DFT results

Q: What does DFT-r2SCAN give for Se64Ge26Te10 glass (remark: a learned potential made the glass)?
A: The static relative permittivity is 9.08.